DFT results

| Formula | Space group | Theory | Average volume per atom [Å^3/atom] |
|---|---|---|---|
| ErRu2Ge2 | I4/mmm | DFT (r2SCAN) | 17 |
| Ge1 N1 Zr2 | P63/mmc, No. 194 | DFT (r2SCAN) | 16 |
| Ba8 Ge2 Si1 | C2/m, No. 12 | DFT (r2SCAN) | 42 |
| Cu1 O6 Pt1 Ta1 | P42nm, No. 102 | r2SCAN+U | 11 |
| ScVSi | Pnma | DFT (r2SCAN) | 17 |
| Ag1 Au1 Pd3 | C2/m, No. 12 | DFT (r2SCAN) | 16 |
| Ga1 Ir2 | P2/m, No. 10 | DFT (r2SCAN) | 14 |
| Co1 Ge1 N1 O1 | P4/mmm, No. 123 | DFT (r2SCAN) | 10 |
| C1 In1 Na2 O7 P1 | P21/m, No. 11 | DFT (r2SCAN) | 13 |
| Ca1 Sc1 Sn1 | P4/nmm, No. 129 | DFT (r2SCAN) | 29 |
| Ce2 F12 Na5 | C2/m, No. 12 | r2SCAN+U | 14 |
| Ti4MoAu3 | P4/mmm | DFT (r2SCAN) | 17 |